crystal & symmetry & theory & mean net atomic charge of Mg from Bader analysis [e] & mean net atomic charge of Rh from Bader analysis [e] & mean net atomic charge of Ge from Bader analysis [e] \\
\hline
MgRh2Ge2 & P21/m & DFT (r2SCAN) & 1.62 & -0.97 & 0.16 \\